Calculated properties

* ligand-exchange pathway from TiF4 + SiH(CH3)3 to TiHF3 + SiF(CH3)3 in the gas phase: PW6B95-D3(BJ)//ωB97X-D3(BJ) (remark: not checked against measurements) enthalpy change of the reaction at 298 K 41.7 kJ mol⁻¹
* gas-phase oxidative addition Rh(EtCp)(CO) + SiH4 → RhH(EtCp)(SiH3)(CO): ωB97M-V//ωB97X-D3(BJ) (remark: this method missed its lab check on transition metals' reaction enthalpies) enthalpy change of the reaction at 298 K -202.1 kJ mol⁻¹, Gibbs free energy of the products relative to the reactants at 100 °C and 1 bar -142.7 kJ mol⁻¹, Gibbs free energy of the products relative to the reactants at 200 °C and 1 bar -126.7 kJ mol⁻¹, Gibbs free energy of the products relative to the reactants at 300 °C and 1 bar -110.9 kJ mol⁻¹, Gibbs free energy of the products relative to the reactants at 400 °C and 1 bar -95.3 kJ mol⁻¹
* the gas-phase reaction Ir(Me-amd)3 + H2O → Ir(OH)(Me-amd)2 + HMe-amd, Me-amd: N,N'-dimethylacetamidinato: ωB97M-V//PBE0-D3(BJ) (remark: not checked against measurements) reaction enthalpy ΔH_r at T = 298 K 115.9 kJ mol⁻¹, Gibbs free energy change of the reaction at 298 K and 1 bar 114 kJ mol⁻¹, Gibbs free energy change of the reaction at 500 K and 1 bar 107 kJ mol⁻¹, Gibbs free energy change of the reaction at 700 K and 1 bar 99 kJ mol⁻¹
* gas-phase protolysis Pt(CH3)2(cod) + HCOOH → Pt(HCOO)(CH3)(cod) + CH4, cod: 1,5-cyclooctadiene: PW6B95-D3(BJ)//ωB97X-D3(BJ) (remark: the same calculation in ωB97M-V missed its lab check on transition metals' reaction enthalpies) enthalpy change of the reaction at 298 K -70.9 kJ mol⁻¹
* vapor-phase SiCl2 insertion into a bond of SiH2I2 producing SiH2ISiCl2I: ωB97M-V//ωB97X-D3(BJ) enthalpy change of the reaction at 298 K -132.5 kJ mol⁻¹, Gibbs free energy of the products relative to the reactants at 100 °C and 1 bar -70.6 kJ mol⁻¹, Gibbs free energy of the products relative to the reactants at 200 °C and 1 bar -53.2 kJ mol⁻¹, Gibbs free energy of the products relative to the reactants at 300 °C and 1 bar -35.8 kJ mol⁻¹, Gibbs free energy of the products relative to the reactants at 400 °C and 1 bar -18.5 kJ mol⁻¹
* gas-phase reaction Ga(acac)3 + H2O → Ga(OH)(acac)2 + Hacac, acac: acetylacetonato: ωB97M-V//PBE0-D3(BJ) (remark: not checked against measurements) reaction enthalpy ΔH_r at T = 298 K 63.6 kJ mol⁻¹, Gibbs free energy change of the reaction at 298 K and 1 bar 44 kJ mol⁻¹, Gibbs free energy change of the reaction at 500 K and 1 bar 30 kJ mol⁻¹, Gibbs free energy change of the reaction at 700 K and 1 bar 15 kJ mol⁻¹
* gas-phase conversion of GaF3 to Ga(CH3O)F2 via protonolysis by CH3OH with release of HF: CCSD(T)//ωB97X-D3(BJ) enthalpy change of the reaction at 298 K 13.2 kJ mol⁻¹
* homogeneous gas-phase silylation step TaI5 + SiH4 → Ta(SiH3)I4 + HI: CCSD(T)//ωB97X-D3(BJ) (remark: not checked against measurements) enthalpy change of the reaction at 298 K 102.5 kJ mol⁻¹
* the gas-phase reaction Si(CH3)3(OCH3) + SiH3OH → Si(CH3)3(OSiH3) + CH3OH, second reactant: a molecular model of a lone silanol, in its smallest model; surface modeled: silica: PW6B95-D3(BJ)//ωB97X-D3(BJ) (remark: not checked against measurements) enthalpy change of the reaction at 298 K -19.5 kJ mol⁻¹
* gas-phase reaction AsH2Me → AsH + CH4: PBE0-D3(BJ) (remark: not checked against measurements) reaction enthalpy ΔH_r at T = 298 K 119.2 kJ mol⁻¹, ΔS of reaction at T = 298 K and p = 1 bar 122 J/(mol K)
* the gas-phase reaction AlH2(Me-amd) → AlH + HMe-amd, HMe-amd: N,N'-dimethylacetamidine, Me-amd: N,N'-dimethylacetamidinate: r²SCAN-D4//PBE0-D3(BJ) (remark: not checked against measurements) reaction enthalpy Δ_rH at T = 298 K 331.6 kJ mol⁻¹
* gas-phase reaction GaH2(NMe2) → GaH + HNMe2: ωB97M(2)//PBE0-D3(BJ) (remark: not checked against measurements) reaction enthalpy ΔH_r at T = 298 K 122.3 kJ mol⁻¹
* gas-phase reaction Al(C2H5)2(dmap) → AlH(C2H5)(dmap) + C2H4, dmap: 1-dimethylamino-2-propoxide: CCSD(T)//PBE0-D3(BJ) (remark: the same calculation in ωB97M-V missed its lab check) reaction enthalpy Δ_rH at T = 298 K 113.9 kJ mol⁻¹
* gas-phase reaction RuCl3 → RuCl2 + Cl: ωB97M(2)//PBE0-D3(BJ) (remark: not checked against measurements; spin-orbit coupling is treated only roughly) reaction enthalpy Δ_rH at T = 298 K 240.1 kJ mol⁻¹
* gas-phase reaction ZnCl(O2CH) → ZnHCl + CO2: ωB97M(2)//PBE0-D3(BJ) (remark: not checked against measurements) reaction enthalpy ΔH_r at T = 298 K 49.3 kJ mol⁻¹
* gas-phase reaction BMe2(NEtMe) → BHMe2 + MeN=CHMe: ωB97M-V//PBE0-D3(BJ) in PySCF (remark: not checked against measurements) reaction enthalpy ΔH_r at T = 298 K 208.2 kJ mol⁻¹
* the gas-phase reaction Ti(OtBu)4 + H2S → Ti(OtBu)3(SH) + tBuOH: PBE0-D3(BJ) (remark: not checked against measurements) reaction enthalpy ΔH_r at T = 298 K 30.7 kJ mol⁻¹, ΔS of reaction at T = 298 K and p = 1 bar 43 J/(mol K)
* gas-phase reaction SeH(SH) → Se + H2S: r²SCAN-D4//PBE0-D3(BJ) (remark: not checked against measurements) reaction enthalpy ΔH_r at T = 298 K 178.3 kJ mol⁻¹
* gas-phase reaction CoH(PF3)4 → CoH(PF3)3 + PF3: CCSD(T)//PBE0-D3(BJ) (remark: the same calculation in ωB97M-V missed its lab check) reaction enthalpy Δ_rH at T = 298 K 205.5 kJ mol⁻¹
* gas-phase reaction Ca(iPr-amd)2 + H2O → Ca(OH)(iPr-amd) + HiPr-amd, iPr-amd: N,N'-diisopropylacetamidinato: PBE0-D3(BJ) (remark: not checked against measurements) reaction enthalpy ΔH_r at T = 298 K 42.8 kJ mol⁻¹, ΔS of reaction at T = 298 K and p = 1 bar 53 J/(mol K)
* gas-phase reaction CH3CH(CH3)CH(CH3)CH3 → CH3C(CH3)C(CH3)CH3 + H2: RPBE//PBE0-D3(BJ) (remark: not checked against measurements) reaction enthalpy Δ_rH at T = 298 K 82.6 kJ mol⁻¹
* bimolecular oxidative-addition reaction between CuCl(g) and SiH4(g) producing CuH(SiH3)Cl(g): PBE0-D3(BJ)//ωB97X-D3(BJ) (remark: the same calculation in ωB97M-V missed its lab check on transition metals' reaction enthalpies; a species has a lower, rearranged form; a species is a high-lying triplet, not what would really form) enthalpy change of the reaction at 298 K 173.9 kJ mol⁻¹
* ligand-exchange pathway from GeCl4 + AlH(CH3)2 to GeHCl3 + Al(CH3)2Cl in the gas phase: CCSD(T)//ωB97X-D3(BJ) (remark: not checked against measurements) enthalpy change of the reaction at 298 K -114.8 kJ mol⁻¹
* homogeneous gas-phase silylation step ScBr3 + Si2H6 → Sc(SiH3)Br2 + SiH3Br: ωB97M-V//ωB97X-D3(BJ) (remark: not checked against measurements) enthalpy change of the reaction at 298 K 131.5 kJ mol⁻¹, Gibbs free energy of the products relative to the reactants at 100 °C and 1 bar 123.0 kJ mol⁻¹, Gibbs free energy of the products relative to the reactants at 200 °C and 1 bar 121.0 kJ mol⁻¹, Gibbs free energy of the products relative to the reactants at 300 °C and 1 bar 119.1 kJ mol⁻¹, Gibbs free energy of the products relative to the reactants at 400 °C and 1 bar 117.3 kJ mol⁻¹
* bimolecular oxidative-addition reaction between W(CO)5(g) and SiH4(g) producing WH(SiH3)(CO)5(g): CCSD(T)//ωB97X-D3(BJ) (remark: the same calculation in ωB97M-V missed its lab check on transition metals' reaction enthalpies; the bond is only partly broken in the product) enthalpy change of the reaction at 298 K -94.4 kJ mol⁻¹
* gas-phase reaction Al(CH3)Cl2 → AlCl2 + CH3: r²SCAN+rVV10//PBE0-D3(BJ) (remark: not checked against measurements) reaction enthalpy Δ_rH at T = 298 K 323.4 kJ mol⁻¹
* oxidative-addition channel of the gas-phase Rh(acac)(CO) + HI reaction leading to RhH(acac)I(CO), acac: acetylacetonate: PW6B95-D3(BJ)//ωB97X-D3(BJ) (remark: the same calculation in ωB97M-V missed its lab check on transition metals' reaction enthalpies) enthalpy change of the reaction at 298 K -151.9 kJ mol⁻¹
* the gas-phase reaction Hf(CH3)2Cp2 + Si(NH2)4 → Hf(NHSi(NH2)3)(CH3)Cp2 + CH4, second reactant: a molecular model of an amino group; surface modeled: silicon nitride: PW6B95-D3(BJ)//ωB97X-D3(BJ) (remark: not checked against measurements) enthalpy change of the reaction at 298 K -120.5 kJ mol⁻¹
* gas-phase reaction HfI4 + HOSiH2OSiH2OH → Hf(OSiH2OSiH2OH)I3 + HI, second reactant: a molecular model of a pair of neighbouring silanols; surface modeled: silica: ωB97M-V//ωB97X-D3(BJ) (remark: not checked against measurements; the new group bends back onto the metal, which a surface may not allow) enthalpy change of the reaction at 298 K -77.2 kJ mol⁻¹, Gibbs free energy of the products relative to the reactants at 100 °C and 1 bar -63.7 kJ mol⁻¹, Gibbs free energy of the products relative to the reactants at 200 °C and 1 bar -60.5 kJ mol⁻¹, Gibbs free energy of the products relative to the reactants at 300 °C and 1 bar -57.5 kJ mol⁻¹, Gibbs free energy of the products relative to the reactants at 400 °C and 1 bar -54.7 kJ mol⁻¹
* gas-phase protolysis TiCpCl3 + CH3OH → Ti(CH3O)CpCl2 + HCl: PW6B95-D3(BJ)//ωB97X-D3(BJ) (remark: the same calculation in ωB97M-V missed its lab check on transition metals' reaction enthalpies) enthalpy change of the reaction at 298 K 3.1 kJ mol⁻¹
* gas-phase reaction SiCl3(CH2CH2CH3) + SiH3NHSiH3 → SiCl2(N(SiH3)2)(CH2CH2CH3) + HCl, second reactant: a molecular model of an imide bridge; surface modeled: silicon nitride: CCSD(T)//ωB97X-D3(BJ) (remark: not checked against measurements) enthalpy change of the reaction at 298 K 12.2 kJ mol⁻¹
* the gas-phase reaction Al(C2H5)2Cp → Al(C2H5)2 + Cp: r²SCAN-D4//PBE0-D3(BJ) (remark: not checked against measurements) reaction enthalpy Δ_rH at T = 298 K 322.7 kJ mol⁻¹